DFT results

Within r²SCAN+rVV10, a free-standing (011) slab of polar orthorhombic (Pca21) HfO$_2$ with 8 cation layers (polar axis [001], (1×2) surface cell of 74 Å² with 3 × (OH⁻ adsorbed on the P+ surface, H⁺ on the P− surface)) (remark: the same calculation in HSE06 missed its lab check; it may have no barrier to the lower form; sensitive to the arrangement of H; only metastable; the k-mesh can miss a band edge) is found to have a depth of the bulk valence band maximum below the vacuum level of the positive polar face of 6.90 eV and an ionization energy (IE) from the bulk VBM at the face with negative polarization charge of 6.73 eV.